DFT results

When rhombohedral ordered AlP0.4Sb0.6 [R3m] is calculated with rMS-RPBEl, the effective mass of electrons is 0.19 m_0.
We ran HSE on germanium at the aluminum position (Ge_Al) in orthorhombic AlB2P3 [Pmm2] (1 in every 8 substituted) (remark: doubtful: it includes the strain energy of another functional's geometry) and found that its substitutional energy is 1.8 eV.
We ran r2SCAN+D3(BJ)-ATM on a neutral Ga vacancy (site 3 of 4) in In2Ga4PAs5 [Cm] (36-atom cell, from the pure elements) and found that its formation energy E_f is 4.0 eV.
When orthorhombic Ti2Pd3 [Cmcm] is calculated with vdW-DF2, the calculated bandgap is 0.0 eV.
When lead at the tin position (Pb_Sn) in trigonal TaSnS3Se [P3m1] (1 in every 4 substituted) is calculated with rVV10, the density of electronic states g(E) within roughly 0.4 eV on either side of the Fermi level is 0.347 states/eV per atom.
We ran GGA-PBEsol on phosphorus at the oxygen position (P_O) (4-fold site) in monoclinic lanthanum orthoantimonate (LaSbO4) [C2/c] (1 in every 16 substituted) and found that its calculated widest DOS gap near the Fermi level E_F is 0.384 eV and its calculated highest occupied to lowest unoccupied eigenvalue gap is 0.138 eV.
When a (11-20)-oriented trigonal LaPtSbO6 surface [P312] (7.9 Å thick film) is calculated with vdW-DF2, the ionization energy is 6.3 eV.
When La3Au2 [Fmmm] is calculated with GGA-PBEsol, the Debye temperature from elastic constants is 160.2 K.
When a neutral copper-site vacancy (V_Cu) in tetragonal LaCu2O4 [I4_1/a] (28 atoms/cell) is calculated with r²SCAN, the density of electronic states g(E) within roughly 0.4 eV on either side of the Fermi level is 0.182 states/eV per atom, the spin polarisation near the Fermi level is 27.28 %, the total magnetization of the cell is 0.999 Bohr magnetons and the largest local spin magnetic moment μ_spin is 0.489 Bohr magnetons.
We ran r2SCAN+SOC on a (1 1 0)-oriented tetragonal Ti2MoAu surface [P4/mmm] (11.3 Å thick film) and found that its density of electronic states g(E) within roughly 0.2 eV on either side of the Fermi level is 0.814 states/eV per atom.
When neutral antisite germanium on the palladium sublattice (Ge_Pd) in hexagonal HfPdGe [P6_3mc] (36-atom supercell, elemental reference states) is calculated with HSE (remark: doubtful: it includes the strain energy of another functional's geometry), the formation energy E_f is 3.0 eV.
When a (11-20)-oriented rhombohedral Sc2AsSe surface [R-3m] (3.8 Å thick film) is calculated with HSE, the density of electronic states g(E) within roughly 0.2 eV on either side of the Fermi level is 0.551 states/eV per atom.
When a neutral Pb vacancy (site 2 of 2) in Mg3Pb4S7 [R-3m] (42-atom cell) is calculated with r2SCAN+rVV10, the calculated widest DOS gap near the Fermi level E_F is 0.667 eV and the calculated highest occupied to lowest unoccupied eigenvalue gap is 0.000 eV.
When TlCrBF6 [P1] is calculated with LDA+U, the net spin moment is 0.4 Bohr magnetons per atom.
We ran r²SCAN on antimony at the mercury position (Sb_Hg) (site 3 of 3) in trigonal MgCd4Hg3S8 [P3m1] (1 in every 9 substituted) and found that its lattice constant a is 4.170 Å, its c lattice constant is 27.16 Å, its mean dopant–neighbour distance over the 4 closest atoms is 2.740 Å and its relative variation of the volume per atom is 1.028 %.
We ran HSE on niobium at the indium position (Nb_In) (site 2 of 2) in tetragonal Ti2In5 [P4/mbm] (10% Nb doping) and found that its density of electronic states g(E) within roughly 0.4 eV on either side of the Fermi level is 0.568 states/eV per atom.